Al2 La1 O6 Y1 (space group R32, no. 155); MACE-MPA-0 (machine-learned potential) (remark: doubtful: the cell and its end members may not have kept one structure); energy of mixing from YAlO3 and LaAlO3 in the R-3c structure 8.202 meV/atom